Calculated properties

PBEsol on HSE06 geometries run on C-type yttria, N–N defect pair (N_O–N_O), charge +2, spin 1, about C2 symmetry, nucleus: O with 4 Y at 2.22 to 2.35 Å, 3.03 Å from the atom with the most spin, mean of 2 alike finished: isotropic ¹⁷O hyperfine coupling a = 0.48 MHz, axial ¹⁷O hyperfine coupling b (A∥ = a + 2b) = -0.15 MHz, net spin on the atom (in its Voronoi cell) = -0.001 electrons
TASK run on interstitial O near the interfaces of the Hf0.5Zr0.5O2/SiO2 stack on Si(001), 0.7 Å into the amorphous SiO2 from interface 2, the first interface of SiO2 with Hf0.5Zr0.5O2, bonded to 1 Hf + 2 Zr at charge 0, bonded to 1 Hf + 2 Si at charge -2 (remark: one site in one model; one charge is only metastable; its depth differs with its charge; the same calculation in HSE06 missed its lab check) finished: transition level above valence band of Si (-1/-2) = -4.15 eV
DD-PBE0 on HSE06 geometries run on antiferrodistortive STO, Co substituting for Ti, charge -1, spin 2, about C1 symmetry, nucleus: Co with 6 O at 1.85 to 2.03 Å, part of the defect and with the most spin (remark: the ground state is unsure; some of the distortion may be the host's own) finished: net spin on the atom (in its Voronoi cell) = 3.119 electrons
rev-vdW-DF2 run on Nb in place of one Si atom 4.2 Å below the Ru/Si-terminated CsCl-type RuSi(110) surface (remark: this method missed its lab check on pure metals) finished: substitution energy (Nb taken from solid Nb, Si returned to solid Si) = 0.54 eV
r²SCAN on r²SCAN+rVV10 geometries run on fluorinated ZnO(10-10) (wurtzite) with F at 11.9 per nm², surface F atom (bonded to Si of the adsorbate; level with the adsorbate-free surface's top heavy atom) beside reacted SiMe3Cl (split into C3H9Si (on F) and Cl (on Zn)), adsorbed at an areal density of 0.75/nm² (remark: the surface is metastable, as it has a lower form; other products may be lower) finished: Bader charge of F (ground state) = -0.87 e, Bader charge of F (with the core hole, counting its charge) = -0.07 e
DFT (r2SCAN) run on PdSi [Pnma], free-standing 0.97 nm diameter [100] nanowire, 28 atoms per repeat, as Pd14Si14 finished: share of the bulk's bonds lost in the ideal cut (bonds of up to 2.93 Å) = 24 %, share of undercoordinated atoms in the ideal cut = 71 %
rev-vdW-DF2 run on layer of Cl adatoms on the Al-terminated (10-11) surface of Ni2Al3, 1.21 nm² of surface per periodic cell (remark: not checked against measurements; the surface itself rearranges; at best metastable in rev-vdW-DF2; may be far too high, as forms that rebuild the surface were set aside) finished: mean formation energy per adsorbate (12.4 per nm², against Cl2(g)) = -1.95 eV
PBEsol on HSE06 geometries run on zinc blende indium phosphide [F-43m, no. 216], vacancy–H defect pair (Va_In–H_i), charge -1, spin 1/2, about Cs symmetry, nucleus: P with 4 In at 2.56 to 2.57 Å, 4.05 Å from the atom with the most spin finished: net spin on the atom (in its Voronoi cell) = 0.045 electrons